Simulation summary

Task: estimate the r2SCAN+rVV10 on rescaled rev-vdW-DF2 geometries result for Sc-doped Cu(111) (one substitutional Sc in the topmost layer) (remark: the same calculation in rev-vdW-DF2 missed its lab check on pure metals).
Answer: reaction energy ΔE for host + Sc(s) → Sc-substituted host + Cu(s) -0.70 eV and segregation energy ΔE_seg referenced to a like site 4.1 Å beneath the surface (negative values favour this site) -0.70 eV

Task: estimate the DD-PBE0 on HSE06 geometries result for Al on C's site next to B on C's site in C (Fd-3m) (charge -1, spin 1/2, about C3v symmetry, nucleus: Al with 3 C at 1.78 Å and 1 B at 1.86 Å, part of the defect, 1.86 Å from the atom with the most spin).
Answer: ²⁷Al quadrupolar coupling constant 15.0 MHz and local spin population from Voronoi analysis 0.168 electrons

Task: estimate the harmonic transition-state theory on RPBE//rev-vdW-DF2 result for the reaction Al(C2H5)3* → Al(C2H5)2* + C2H5* on Al-terminated θ-CuAl2(001) precovered with 3.3 (Cp) per nm² (1.83 nm² cell) (remark: the surface itself rearranges; the layer rearranges into a higher form than its reference, and a lower one may exist; the search may have missed a lower arrangement of the layer; the barrier may be far too high, as the top wasn't joined to the reactant; getting through the layer probably has a higher barrier; no saddle, as the path falls straight to the products; may be too fast, as any rise to the separated fragments isn't counted).
Answer: log10 of the reactive sticking probability at 300 °C, assuming no blocking by the layer -32.0

Task: estimate the r²SCAN result for rock salt-type AlN:Ga,Gd (8.33% Ga, 8.33% Gd, relative to all cations) (zero external stress, random alloy modelled by one Al40Ga4Gd4N48 SQS) (remark: the same calculation in HSE06 missed its lab check; 4f levels left out).
Answer: theoretical band gap (counting any defect levels) 3.27 eV

Q: What does r2SCAN+rVV10 give for (111)-oriented polar orthorhombic ZrO2 (space group Pca2_1) between short-circuited (0001)-oriented ruthenium electrodes (6 cation planes thick, hcp Ru strained to fit the film, abrupt single-domain model, polarization counted from cubic fluorite, with 1 O added for each outermost cation at its top interface, polarized toward the top interface) (remark: not checked against measurements; includes any change in the interface's reconstruction)?
A: The energy relative to the stoichiometric interface (O2 reference at 0 K, uncorrected) is -2.72 eV per O added.

Q: What does harmonic transition-state theory on rev-vdW-DF2 give for NiCl2* → NiCl* + Cl* on the Ni-terminated (100) surface of δ-Ni2Si (b < a < c setting) with 7.6 CH3/nm² preadsorbed (surface cell area 1.05 nm²) (remark: this method missed its lab check on clean surfaces' barriers; the surface itself rearranges; the layer rearranges into a higher form than its reference, and a lower one may exist; the saddle has no imaginary mode on a rigid slab; the search may have missed a lower arrangement of the layer)?
A: The common logarithm of the rate constant of the back reaction in s⁻¹ per site, at 300 °C and unit coverages is 5.6.

Task: estimate the r2SCAN ΔSCF on HSE06 geometries result for a Si atom (bonded to 3 O at 1.62 to 1.65 Å and 1 Si at 2.49 Å; 1.3 Å from the defect's centre; 3.8 Å into the amorphous SiO2 from the interface) at an O vacancy (charge 0; 3.9 Å into the amorphous SiO2 from the interface) in a stack of SiO2/4H-SiC(11-20) stack (remark: atoms' shifts narrowly missed their lab check; one small model of the interface; the frozen core made Si's shifts 12% too large in test molecules; includes this model's interface dipole).
Answer: EB(Si 2p) − ⟨EB⟩(Si 2p inside defect-free 4H-SiC) 2.15 eV

Q: What does HSE06 give for a W_Hf-H_i pair in ordered Hf0.5Zr0.5O2 (Pc, No. 7) (spin state with total moment 2 μB for defect charge -1 and 1 μB for defect charge -2, metastable form of the defect at charge -1) (remark: the host also self-traps holes; such energies were too low in their lab check)?
A: The vertical emission energy for radiative capture of a hole by the defect in charge state -2 is 3.33 eV.